According to GGA-PBEsol, a random distribution of Pd on the W sublattice of tungsten (W) [Im3̄m] (12.0 defects per 100 lattice sites) has a typical distance from Pd to the nearest Pd of 3.00 Å, a typical distance from Pd to the nearest W of 2.70 Å and a typical distance from W to the nearest W of 2.67 Å.